formula, space group, system, theory, remark, result
a-Al2O3 with an OH site density of 7.2 sites/nm², -, "reaction Si3H8 → SiH(SiH3)2* + H*, 1.11 nm² periodic slab, gas held at 10 Pa", transition-state theory on ωB97M-V//r²SCAN+rVV10, "r2SCAN+rVV10 missed its lab check on sticking probabilities; a higher saddle may lie on the way; a product has no bond to the surface, and might desorb; includes a surface proton's move; one patch of a glass that a learned potential made; the product can fall back, so it assumes a further step that takes 1 s; the slab has a lower form; with estimated vibrations", "log10(r_net / s⁻¹) per site at 150 °C, competing reactions neglected -11.9; log10(r_net / s⁻¹) per site at 250 °C, competing reactions neglected -12.5; log10(r_net / s⁻¹) per site at 350 °C, competing reactions neglected -12.8; log10(r_net / s⁻¹) per site at 450 °C, competing reactions neglected -13.1"
monoclinic gallia, -, "C dopant on an O site, 3-coordinate O site, mean O–Ga bond length 1.87 Å, spin-only moments 0 μB (charge +2) and 1 μB (charge +1), charge +2 in a higher-lying local minimum", HSE06, one charge is never the lowest (negative U), double donor level (2+/+) above Ev 1.44 eV; double donor level (2+/+) below Ec 2.77 eV
"Si(100)-(2×1), with one F on each dimer atom", -, "C atom (in C3H9Si; bonded to 3 H and Si; one of 3 alike) of reacted SiHMe3 (split into C3H9FSi (with F from the slab, with no bond to the surface) and H (on Si)), coverage 0.85 per nm²", r²SCAN ΔSCF on r²SCAN+rVV10 geometries, not checked against measurements; other products may be lower, core-level C 1s binding-energy shift (relative to C bonded to 3 H and Si in gaseous SiHMe3) 0.09 eV; initial-state part of the C 1s shift (relative to C bonded to 3 H and Si in gaseous SiHMe3) 1.04 eV; final-state (screening) part of the C 1s shift (relative to C bonded to 3 H and Si in gaseous SiHMe3) -0.95 eV
a-InGaZnO (In:Ga:Zn = 1:1:2), -, "O atom (bonded to 1 In, 1 Ga and 1 Zn; 2.61 Å from the defect) at interstitial H (charge -1; as a hydroxyl; nearest metals Ga at 2.4 Å, In at 2.6 Å, Zn at 2.9 Å, Ga at 3.1 Å and Ga at 3.3 Å)", r2SCAN, "not checked against measurements; a learned potential made the glass; metals trap two of the electrons, and in HSE06 such forms are almost never as stable as charge +1; includes a lasting rearrangement of the glass; without the cell's charged background, about 0.2 eV higher per unit of positive charge; with the core hole its sign may differ", initial-state O 1s core-level binding energy shift relative to the O average in the defect-free film -0.31 eV; initial-state chemical shift of the O 1s XPS binding energy from the same atom's defect-free value -0.14 eV
Mo(110) with 8.0×10¹⁴ F/cm² on its terrace, -, "etch step *MoF3 + *F → MoF4(g) (the Mo is an adatom, and takes F from the terrace), A = 1.12 nm² per surface cell", transition-state theory on RPBE//r²SCAN+rVV10, not checked against measurements; the products lie above the transition state, log10[k(25 °C)/s⁻¹] for crossing the barrier 7.8; log10[k(250 °C)/s⁻¹] for crossing the barrier 9.9; log10[k(600 °C)/s⁻¹] for crossing the barrier 11.0
the gas-phase dissociative electron attachment e⁻ + AlHCl2 → AlHCl⁻ + Cl, -, -, PBE0-D3(BJ)//ωB97X-D3(BJ), not checked against measurements, thermodynamic threshold energy at 0 K 3.43 eV
gas-phase dissociation Ta(NtBu)(NEtMe)2⁺ (rearranged) → Ta(NtBu)(NEtMe) + NEtMe⁺ (rearranged), -, -, ωB97M-V//ωB97X-D3(BJ), not checked against measurements, E_diss at 0 K 3.44 eV
gaseous GaMe2(acac)⁺, -, "doublet, cation of: (acetylacetonato)dimethylgallium", ωB97X-D3(BJ), -, zero-point energy correction 5.015 eV
gas-phase ion-pair formation e⁻ + Ni(dmamp)2 → Ni(dmamp)⁻ + dmamp⁺ (rearranged) + e⁻, -, dmamp: 1-dimethylamino-2-methyl-2-propoxo, r²SCAN-D4//ωB97X-D3(BJ), not checked against measurements; a ground state's spin is unsure, thermodynamic threshold energy at 0 K 9.06 eV
orthorhombic Pt3Ge2, #63, "r2SCAN cell and atomic positions, with b > c > a", HSE06, -, average Fermi velocity 8.87 ×10⁵ m/s
monoclinic hafnium zirconate (HfZrO4), #7, "Cu dopant on a Hf site, polar orthorhombic phase, Hf and Zr in alternate (001) planes, charge +2, spin 3/2, about C1 symmetry, nucleus: Cu with 4 O at 1.80 to 1.87 Å, part of the defect, 2.78 Å from the atom with the most spin", PBEsol on HSE06 geometries, "a lower, rearranged state exists", net unpaired spin inside the atomic Voronoi polyhedron 0.021 electrons
the reaction chain-C6* → CCCCC* + C* on Al-terminated θ-CuAl2(001), -, chain-C6: a chain of bare carbon atoms, rev-vdW-DF2, this method missed its lab check; the surface itself rearranges, activation energy (Ea) relative to the adsorbed reactant state 1.47 eV
surface-fluorinated bixbyite In2O3(111) (F coverage: 3.4 atoms/nm²), -, "reaction InH3* → In vacancy + InH3(g) at a top In atom (originally bonded to 3 O and 3 F), A = 1.78 nm² per surface cell", r²SCAN+rVV10, not checked against measurements; a state may be metastable, energy required for desorption of the etch product 2.99 eV
"P42/nmc Al:HfO2 (12.5% Al on the cation sublattice, 3.12% compensating V_O on the O sublattice, dopants filling adjacent (010) cation planes in sequence, indexed in the polar-phase cell)", -, "relaxed lattice, Hf28Al4O62 simulation cell", r²SCAN+rVV10, -, effective number of nearest neighbors of Al 4.2; mean bond distance of Al to its bonded neighbours 1.802 Å; effective number of nearest neighbors of Hf 6.7; mean bond distance of Hf to its bonded neighbours 2.135 Å; effective number of nearest neighbors of O 3.1; mean bond distance of O to its bonded neighbours 2.079 Å
glassy InGaZnO4, -, "O atom (bonded to 1 In, 1 Ga and 1 Zn; 2.93 Å from the defect) at an O vacancy holding two H (charge +2; as one H on metal and a hydroxyl; the missing O was bonded to 3 In; nearest metals In at 2.0 Å, In at 2.1 Å, In at 2.3 Å, Zn at 3.1 Å and In at 3.2 Å)", r2SCAN, such values missed their lab check; a learned potential made the glass, ¹⁷O quadrupolar coupling constant C_Q 3.95 MHz; quadrupolar asymmetry 0.30
the aqueous cleavage of the Si-Si bond of SiH2-SiH2 in the ring SiH2(SiH2)3 (a cluster model of amorphous silicon) by HF2⁻, -, "3 further explicit waters, etchant at 1 mol/L, associative path", PBE0-D3(BJ)/SMD//B3LYP-D4, this method missed its lab check, "ΔG‡ at 25 °C (maximum rise in G from the reactants or any prior minimum) 61.1 kJ/mol; log10 k (Eyring, per bond, k in s⁻¹, 25 °C, 1 M etchant) 2.1"